Calculations on a Ga atom (neighbours O at 1.81, 1.84, 1.85 and 1.91 Å; nearest metal Ga at 3.05 Å; 2.23 Å from the defect) at an O vacancy (charge +1; the missing O was bonded to 3 Ga; nearest metals Ga at 1.9 Å, Ga at 2.2 Å, Ga at 2.6 Å, Ga at 2.7 Å and Ga at 2.9 Å) in amorphous form of Ga2O3 with r²SCAN (remark: not checked against measurements; a learned potential made the glass; this method's Ga and In couplings were 30 to 70% too small in two measured radicals; the isotropic part lacks core polarization; this form is never the stable one in HSE06) yield an isotropic average Tr(A)/3 of the ⁶⁹Ga hyperfine tensor of 54.0 MHz, a smallest-magnitude principal value of the ⁶⁹Ga hyperfine tensor of 51.7 MHz, a principal ⁶⁹Ga HFCC (middle in magnitude) of 51.8 MHz and a principal ⁶⁹Ga hyperfine coupling constant of largest magnitude of 58.6 MHz.

With LAK on r2SCAN geometries, we obtain for a Ga atom (neighbours O at 1.82, 1.85 and 1.87 Å; nearest metal Zn at 3.04 Å; 1.8 Å from the defect) with the most spin in its sphere at an O vacancy (charge +1; the missing O was bonded to 1 In and 2 Ga; nearest metals Ga at 1.8 Å, Ga at 2.0 Å, In at 2.5 Å, In at 3.2 Å and Ga at 3.7 Å) in a-InGaZnO4 obtained at a quenching rate of 3 K ps⁻¹ (remark: not checked against measurements; a learned potential made the glass; the isotropic part lacks core polarization; this form is never the stable one in HSE06) an isotropic average Tr(A)/3 of the ⁶⁹Ga hyperfine tensor of 1003 MHz, a smallest-magnitude principal value of the ⁶⁹Ga hyperfine tensor of 945 MHz, a principal ⁶⁹Ga HFCC (middle in magnitude) of 947 MHz and a principal ⁶⁹Ga hyperfine coupling constant of largest magnitude of 1116 MHz.